compound, space group, case, theory, remark, maximum zone-center phonon frequency (no LO-TO splitting) [cm-1]
ScAlN2, P4/nmm, at 4.5 GPa, DFT-PBEsol, without LO-TO splitting, 786
Ba₂CdO₃, P3̄m1, -, PET-MAD-S 1.6 (machine-learned potential), without LO-TO splitting, 415